When MnPSe (space group Pmn21, no. 31) is calculated with PBEsol, the elastic Debye temperature is 624.7 K.